| Compound | System | Method | Remark | NQCC C_Q for ¹⁷O [MHz] | EFG tensor asymmetry |
|---|---|---|---|---|---|
| amorphous InGaZnO4 generated with a cooling rate of 270 K/ps | O atom (bonded to 2 In and 2 Ga; 2.81 Å from the defect) at interstitial H (charge +1; as a hydroxyl; nearest metals Zn at 2.5 Å, In at 2.8 Å, In at 2.8 Å, Ga at 3.0 Å and In at 3.1 Å) | r²SCAN | such values missed their lab check; a learned potential made the glass | 3.33 | 0.56 |